Simulation summary

compound & space group & case & functional & result \\
\hline
orthorhombic Bi2Se3 & Pnma & +1.5% biaxial strain in the (001) plane & PBEsol & ΔE vs. the undeformed cell 2.111 meV/atom; average in-plane stress (tensile positive) 0.829 GPa \\
Hf$_{2}$PdNi$_{3}$Al$_{2}$ & P3m1 & uniaxial [11-20] strain of -1.5% & MACE-MPA-0 (machine-learned potential) & ΔE vs. the undeformed cell 1.875 meV/atom; uniaxial stress σ (positive in tension) -2.615 GPa \\
La$_{3}$Fe$_{2}$Ge$_{4}$ & C2/m & under +2.4% shear between [100] and [010] & MACE-MPA-0 (machine-learned potential) & ΔE vs. the undeformed cell 1.820 meV/atom; stress in shear 1.113 GPa \\
SnS$_{2}$ & R-3m & uniaxial [1-100] strain of -1.2% & r2SCAN+D3(BJ) & ΔE vs. the undeformed cell 1.333 meV/atom; uniaxial stress σ (positive in tension) -1.514 GPa \\
ScAg$_{3}$As$_{2}$O$_{8}$ & C2/m & (100) in-plane biaxial strain of +2.4%, no out-of-plane cell relaxation & MACE-MPA-0 (machine-learned potential) & ΔE vs. the undeformed cell 7.195 meV/atom; average in-plane stress (tensile positive) 3.170 GPa \\
C$_{4}$H$_{8}$N$_{10}$O$_{8}$ & P-1 & under biaxial strain of -1.6% in the (010) plane & rVV10 & ΔE vs. the undeformed cell 0.523 meV/atom; average in-plane stress (tensile positive) -0.537 GPa \\
WNi$_{4}$Al$_{3}$ & I4/mmm & uniaxial [001] strain of -2% & EAM (force field) & ΔE vs. the undeformed cell 0.909 meV/atom; uniaxial stress σ (positive in tension) -1.087 GPa \\
SiC$_{2}$N$_{4}$ & Pn-3m & under biaxial strain of +1% in the (001) plane & vdW-DF2 & ΔE vs. the undeformed cell -0.240 meV/atom; average in-plane stress (tensile positive) -0.158 GPa \\
Ga$_{7}$As$_{6}$Sb & R3m & under biaxial strain of +2% in the (0001) plane & PBEsol & ΔE vs. the undeformed cell 7.942 meV/atom; average in-plane stress (tensile positive) 2.717 GPa \\
ScGaAl$_{2}$O$_{6}$ & P-3m1 & uniaxial [0001] strain of +3% & r2SCAN & ΔE vs. the undeformed cell 7.772 meV/atom; uniaxial stress σ (positive in tension) 8.628 GPa \\
tetragonal SrTiO$_{3}$ & - & (001) in-plane biaxial strain of -3%, no out-of-plane cell relaxation & MACE-MPA-0 (machine-learned potential) & ΔE vs. the undeformed cell 28.44 meV/atom; average in-plane stress (tensile positive) -13.18 GPa \\
Sn6GeSi5 & P3m1 & -1.5% biaxial strain in the (11-20) plane & GFN1-xTB (tight binding) & ΔE vs. the undeformed cell 3.894 meV/atom; average in-plane stress (tensile positive) -1.507 GPa \\